compound & symmetry & system & functional & remark & result \\
\hline
carborundum & F-43m, No. 216 & P substituting for Si at an undissociated screw dislocation, Burgers vector 1/2⟨110⟩, line along ⟨110⟩, core structure: glide set, reconstructed with a double period, one defect per 12.3 Å of line & r2SCAN meta-GGA & this method missed its lab check in Si & defect–dislocation binding energy at EF = EV + 0.28 eV, positive for attraction 0.54 eV; defect–dislocation binding energy at EF = EV + 1.72 eV, positive for attraction 0.54 eV \\
Ru & P63/mmc & Pt on Ru's site at the basal ⟨a⟩ edge dislocation, Burgers vector 1/3⟨11-20⟩, line along ⟨1-100⟩, glide plane (0001), one defect per 9.3 Å of line & DFT (PBEsol) & the same calculation in r2SCAN missed its lab check in other metals & defect–dislocation binding energy, positive for attraction 0.62 eV \\
gallium monoarsenide & F-43m, No. 216 & Zn interstitial at the Ga-core 30° Shockley partial dislocation, Burgers vector 1/6⟨112⟩, line along ⟨110⟩, glide plane (111), core structure: glide set, with its core atoms paired along the line, one defect per 16.0 Å of line & r2SCAN meta-GGA & this method missed its lab check in Si; the core shifts or is rebuilt, so it depends on the defects' spacing & defect–dislocation interaction energy at defect charge q = 0, with attraction counted as positive 1.35 eV \\
aluminium & Fm-3m, No. 225 & V solute substituting for Al at the edge dislocation with Burgers vector 1/2⟨110⟩, 1/2⟨110⟩(111) slip system, dislocation line along ⟨112⟩, one defect every 9.8 Å along the dislocation & r2SCAN on PBEsol geometries & this method missed its lab check; only the best place tried, as it's hardly bound or is repelled & defect–dislocation binding energy, positive for attraction -0.01 eV \\
Mo & Im-3m & P on Mo's site at the 1/2⟨111⟩ screw dislocation, Burgers vector 1/2⟨111⟩, line along ⟨111⟩, one defect per 8.1 Å of line & r2SCAN on PBEsol geometries & this method missed its lab check in other metals & defect–dislocation binding energy, positive for attraction 0.98 eV \\
Si & Fd-3m & interstitial Zn at the Lomer edge dislocation, Burgers vector 1/2⟨110⟩, line along ⟨110⟩, glide plane (001), core structure: 5/7 ring, one defect per 15.4 Å of line & r2SCAN meta-GGA & this method missed its lab check; the crystal between the cell's cores is strongly sheared & segregation energy from the bulk (charge state +1) to the dislocation core (charge state 0), Fermi level at mid-gap, sign chosen so that positive means attraction 1.29 eV; defect–dislocation interaction energy at defect charge q = 0, with attraction counted as positive 1.30 eV \\
Co & P63/mmc & Ti on Co's site at the basal ⟨a⟩ edge dislocation, Burgers vector 1/3⟨11-20⟩, line along ⟨1-100⟩, glide plane (0001), one defect per 8.7 Å of line & r2SCAN on RPBE geometries & this method missed its lab check in other metals; this method wrongly puts fcc cobalt below hcp & defect–dislocation binding energy, positive for attraction 0.32 eV \\
gallium mononitride & P6_3mc, No. 186 & H interstitial at the c-screw threading dislocation, screw dislocation, b = [0001], line parallel to b, lowest-energy core configuration found, 1 defect per 10.4 Å of dislocation length & r2SCAN meta-GGA & this method missed its lab check in Si & defect–dislocation binding energy at EF = EV + 1.02 eV, positive for attraction 2.07 eV; defect–dislocation binding energy at EF = EV + 2.25 eV, positive for attraction 3.39 eV \\